monocation [Ga(H2PO4)(OH)(H2O)4]⁺ in water solution, octahedral, singlet, ligand bound by 1 phosphoryl O, protonated at phosphoryl O ×2; ligand, in any protonation state: phosphate / ωB97M-V/SMD//B3LYP-D4 with no outer waters / Wiberg bond order from Ga to the ligand's phosphoryl O: 0.48 / Wiberg bond order of the Ga–hydroxide bond: 0.67 / lowest Ga–OH2 Wiberg bond index: 0.34 / largest Wiberg index between gallium and any aqua ligand: 0.37